Simulation summary

| compound | theory | terrace diffusion barrier [eV] | downward interlayer diffusion barrier [eV] | log10 of the number of islands per cm² | bare area fraction of the seed at θ = 1 ML [%] | proportion of atoms entering the seed by place exchange [%] |
|---|---|---|---|---|---|---|
| Pd on Pd(100), at 445 K and 0.5 ML/s | VASP (PBE) | 0.737 | 0.901 | 12.67 | 30.4 | 0.0 |